Computed values

- potassium aluminum selenide KAlSe₂ (I4̄2d): r²SCAN atomic volume 28.7 A^3/atom
- ordered Ba₀.₅Ca₀.₅Se (R3̄m): HSE calculated minimum direct band gap 3.31 eV